## CaAl2B2O7 [R32]
HISS results
calculated widest gap near the Fermi level: 7.473 eV
calculated gap between filled and empty levels: 7.473 eV

## PdPt5AlIn [Immm]
DFT-HSE06 results
density of states within about 0.4 eV of the Fermi level: 0.543 states/eV per atom
shear modulus (Hill average): 76.35 GPa
Young's modulus (Hill average): 205.5 GPa
energy of mixing from Pd6AlIn and Pt6AlIn in the Fm-3m structure: -0.042 meV/atom
Poisson's ratio (Hill average): 0.346
longitudinal speed of sound in a polycrystal: 4.419 km/s

## chalcopyrite MgGeAs2, Si-on-Ge substitution, site fraction 1/8
PBEsol+D3(BJ) results
remark: doubtful: it includes the strain energy of another functional's geometry
substitution energy: -0.23 eV

## Zr2Sn [I4/mmm]
GAM results
remark: doubtful: it includes the strain energy of another functional's geometry
energy of formation: -0.43 eV per atom

## Ba2MgB2S6 [C2/m], neutral vacant B site, 33-atom simulation cell, with respect to the elemental phases
PET-OMat-S (machine-learned potential) results
defect formation energy: 2.55 eV

## HfZr2N [C2/m]
DFT-r2SCAN results
density of states within about 0.4 eV of the Fermi level: 0.526 states/eV per atom

## glaserite-type Rb3NaRu2O8, N-on-O substitution (2-fold site), site fraction 1/24
DFT-PBEsol results
lattice constant a: 6.045 Å
lattice constant c: 7.895 Å
mean distance from the doped site to its nearest neighbour: 1.673 Å
change in volume per atom: 0.130 %

## CsPbTlBr6 [P312], (11-20) face, t_film = 11.3 Å
r²SCAN+rVV10 results
ionization potential: 6.67 eV

## Sr2SnSb2 [P4/mbm], neutral Sb antisite on the Sn site, 30-atom simulation cell, with respect to the elemental phases
DFT-HSE06 results
remark: doubtful: it includes the strain energy of another functional's geometry
defect formation energy: -0.06 eV

## Mg2SeIBr [C2/m]
PET-OMAD-S+D3(BJ) (machine-learned potential) results
volume: 24.4 Å³ per atom

## UAuSn [P63/mmc], (11-20) surface, 7.5 Å film
DFT (LDA) results
calculated band gap: 0.00 eV
lab value: bulk UAuSn (CaIn2 type, P63/mmc): band gap 0 eV (metallic, no gap)

## SrFe2O6 [P-31m]
DFT-r2SCAN results
hole mass (harmonic mean over directions): 1.473 m_e
shear modulus (Hill average): 49.93 GPa
Young's modulus (Hill average): 130.9 GPa
elastic constant C11: 225.8 GPa
elastic constant C12: 97.57 GPa
elastic constant C13: 72.23 GPa

## HgZn2Te3 [I-4m2]
DFT-HSE06 results
calculated band gap: 1.26 eV

## CuTa2O6 [P-1], (0 0 1) face, t_film = 5.9 Å
DFT-r2SCAN results
remark: not the ground state
net moment: 0.11 μB per atom

## Be6Nb8V [P1], closely spaced dopants
PET-OMAD-S (machine-learned potential) results
interaction energy of the pair (negative for attraction): 0.130 eV

## Co2PtNi3 [Amm2], (0 1 0) face, t_film = 5.1 Å
DFT-PBEsol results
mean distance to the nearest neighbour: 2.352 Å
distance between the film's outermost nuclei: 4.011 Å
shortest distance between two atoms: 2.288 Å

## Rb2NaCuF6 [Fm-3m]
optB86b-vdW results
calculated widest gap near the Fermi level: 5.122 eV
calculated gap between filled and empty levels: 0.944 eV

## Ca2Pd3Ga [R-3m]
DFT-r2SCAN results
lattice constant a: 5.626 Å
lattice constant c: 12.31 Å
lab value: a = 5.633, c = 12.3 Å (Y2Rh3Ge type, single crystal, 298 K, single-crystal X-ray diffraction)

## Ba2Al4Si3Ge [P-4m2], neutral vacant Si site (5-fold site), 30-atom simulation cell, with respect to the elemental phases
DFT-r2SCAN results
defect formation energy: 2.06 eV

## GaAlAsSb [Pmm2], (1 0 0) face, t_film = 10.5 Å
HISS results
calculated band gap: 1.17 eV

## Ca4BiTe2I [I4/mmm], (1 0 0) face, t_film = 9.5 Å
PET-MAD-S 1.6 (machine-learned potential) results
surface energy: 0.35 J/m²

## Pd2AgSn [C2/m]
DFT-PBEsol results
remark: doubtful: the average over energy may be far from the value at the Fermi level itself, and can even change the other way
density of states within about 0.4 eV of the Fermi level: 0.459 states/eV per atom

## HgMgZn2Te4 [Pm]
PET-OMat-S (machine-learned potential) results
shear modulus (Hill average): 16.82 GPa
Young's modulus (Hill average): 43.87 GPa
highest zone-centre vibration of the computed cell: 247.4 cm⁻¹
energy of mixing from HgZn3Te4 and HgMg3Te4 in the Pmm2 structure: 4.586 meV/atom
Poisson's ratio (Hill average): 0.304
longitudinal speed of sound in a polycrystal: 3.285 km/s

## Hf3Ti2Se10 [C2/m], two-dimensional structure, 2-layer slab
HISS results
ionization potential: 6.08 eV

## Ag6Cu [Fmmm]
PET-OMat-S (machine-learned potential) results
volume: 17.0 Å³ per atom

## Ba2LaTi2O7 [I4/mmm], neutral H interstitial, 24-atom cell, from the pure elements
MACE-MPA-0 (machine-learned potential) results
defect formation energy: 0.21 eV

## Ta4Ni3PtSi4 [P-43m]
SCAN results
remark: doubtful: it includes the strain energy of another functional's geometry
energy of formation: -0.40 eV per atom

## HfTi2SnS8 [C2/m]
BEEF-vdW results
density of states within about 0.4 eV of the Fermi level: 0.184 states/eV per atom

## Sr2CuO2Cl2 [I4/mmm], neutral Cl vacancy, 35-atom cell, from the pure elements
MACE-MPA-0 (machine-learned potential) results
defect formation energy: 2.78 eV

## BeCd4SSe4 [R3m], neutral Se vacancy (site 3 of 4), 40-atom cell
DFT-HSE06 results
calculated widest gap near the Fermi level: 1.839 eV
calculated gap between filled and empty levels: 1.839 eV

## SrTiIr [P4/nmm], (1 0 0) face, t_film = 6.4 Å
PBEsol+DMFT results
calculated band gap: 0.00 eV

## AgNCO [R-3], neutral C antisite on the N site, 24-atom simulation cell, with respect to the elemental phases
r²SCAN+D4 results
defect formation energy: 0.45 eV